Computed values

## Be/CdTe(110) interface
r²SCAN with HSE06 band edges results
remark: this method failed a lab check: a barrier's change between two contacts on one III–V crystal; this method failed a lab check: a barrier's change between two nitrides or other such compounds on Si or Ge
electron barrier height: 0.0407 eV
hole barrier height: 1.20 eV

## Mo₅Si₃(100)/cubic C(100) Schottky contact, fit 2
r²SCAN+rVV10 with HSE06 band edges results
remark: this method failed a lab check: a barrier's change between two metals on one substrate
electron barrier height: 4.38 eV
hole barrier height: 0.924 eV

## Fm-3m Pb(111) on R3m InSe(0001)
r²SCAN+rVV10 with HSE06 band edges results
remark: this method failed a lab check: a barrier's change between two metals on one substrate
electron barrier height: -0.306 eV
hole barrier height: 1.43 eV

## Zr₅Si₃/ZnTe(110) interface
r²SCAN with HSE06 band edges results
remark: this method failed a lab check: a barrier's change between two contacts on one III–V crystal; this method failed a lab check: a barrier's change between two nitrides or other such compounds on Si or Ge
electron barrier height: 0.905 eV
hole barrier height: 1.05 eV

## Ta(110)/LaGaO₃(001) Schottky contact, fit 2
r²SCAN+rVV10 with HSE06 band edges results
remark: this method failed a lab check: a barrier's change between two metals on one substrate
electron barrier height: 1.38 eV
hole barrier height: 4.12 eV

## PtSi(011)/Bi₂O₂Se(112) Schottky contact
r²SCAN+rVV10 with HSE06 band edges results
remark: this method failed a lab check: a barrier's change between two metals on one substrate
electron barrier height: -0.677 eV
hole barrier height: 1.63 eV

## Y₄C₅(110)/MgF₂(110) Schottky contact
r²SCAN+rVV10 with HSE06 band edges results
remark: this method failed a lab check: a barrier's change between two metals on one substrate
electron barrier height: 2.00 eV
hole barrier height: 7.63 eV

## Sb(0001)/CaO(001) (rock salt structure) interface
r²SCAN+rVV10 with HSE06 band edges results
electron barrier height: 3.98 eV

## Nb(110)/HfO₂(001) (baddeleyite structure) interface
r²SCAN+rVV10 with HSE06 band edges results
electron barrier height: 1.40 eV

## P6/mmm AlB2(0001) on I-42m Zr3GeO8(101), fit 2
r²SCAN+rVV10 with HSE06 band edges results
remark: this method failed a lab check: a barrier's change between two metals on one substrate
electron barrier height: 1.11 eV
hole barrier height: 4.60 eV

## Ac(110)/cubic SrZrO₃(100) Schottky contact, fit 4
r²SCAN+rVV10 with HSE06 band edges results
remark: this method failed a lab check: a barrier's change between two metals on one substrate
electron barrier height: 0.427 eV
hole barrier height: 4.42 eV

## monolayer HfSe2 on Ca2N
r²SCAN+rVV10 with HSE06 band edges results
remark: this method failed a lab check: a barrier's change between two contacts, against spectra
electron barrier height: 0.0672 eV
hole barrier height: 1.07 eV